Calculations on an O atom (bonded to 1 Ga and 3 Zn at 1.87 to 2.13 Å) (the higher in coupling of 2 such) in amorphous gallium zinc oxide with an atomic Ga:Zn ratio of 1:2 (defect-free, melt-quenched sample 7) with DFT-r2SCAN (remark: such values missed their lab check; a learned potential made the glass) yield a nuclear quadrupole coupling constant C_Q of ¹⁷O of 3.64 MHz and a quadrupole asymmetry parameter η of 0.39. Calculations on an O atom (bonded to 1 In and 2 Zn; 1.67 Å from the defect) at interstitial H (charge +1; as a hydroxyl; nearest metals Zn at 2.5 Å, Ga at 2.5 Å, Zn at 2.5 Å, In at 2.7 Å and In at 2.7 Å) in amorphous phase of In-Ga-Zn-O with 2:1:2 cation stoichiometry with HSE06 on r²SCAN geometries (remark: such values missed their lab check; a learned potential made the glass; includes a lasting rearrangement of the glass) yield a nuclear quadrupole coupling constant C_Q of ¹⁷O of -2.73 MHz.